formula; space group; functional; remark; largest single-site spin moment (m_max) [μB]; maximum magnitude of the site-projected orbital moment [μB]
TiMn₂O₆; P3̄1m; PBEsol+SOC; not the ground state; 2.643; 0.020